Simulation summary

PBE run on Ca2PbF6 (P-3m1), (11-20) in-plane biaxial strain of -0.5% finished: strain energy = 0.269 meV/atom, average in-plane stress (tensile positive) = -0.546 GPa
PBE run on SiO2 (P6222), +0.75% biaxial strain in the (10-10) plane finished: strain energy = 1.020 meV/atom, average in-plane stress (tensile positive) = 1.560 GPa
PET-MAD-S 1.6 (machine-learned potential) run on Al2PAs (R3m), (0001) in-plane biaxial strain of +2.4% finished: strain energy = 12.27 meV/atom, average in-plane stress (tensile positive) = 3.682 GPa
PET-OMAD-S (machine-learned potential) run on InGaSe2, two-dimensional crystal, uniaxial strain of +0.8% parallel to the shortest primitive vector finished: strain energy = 0.290 meV/atom, 2D uniaxial stress σ (positive in tension) = 0.383 N/m
CHGNet 0.3.0 (machine-learned potential) run on CuPt-ordered In2AsSb, +1% biaxial (10-10) strain at constant perpendicular cell length finished: strain energy = 1.491 meV/atom, average in-plane stress (tensile positive) = 0.694 GPa
MACE-MPA-0 (machine-learned potential) run on SrLaFe2O6 (P4/mmm), +1% strain applied along the [001] axis finished: strain energy = 0.677 meV/atom, uniaxial stress (tension positive) = 1.748 GPa
PET-OMat-S (machine-learned potential) run on Cd3ZnTe2Se2 (Pm), -2.25% biaxial (001) strain at constant perpendicular cell length finished: strain energy = 9.727 meV/atom, average in-plane stress (tensile positive) = -2.328 GPa
PET-OMat-S (machine-learned potential) run on Fe4CoPt2Ni (Amm2), shear strain of +3.6% between the [001] and [010] directions finished: strain energy = 5.991 meV/atom, shear component of the stress tensor = 4.505 GPa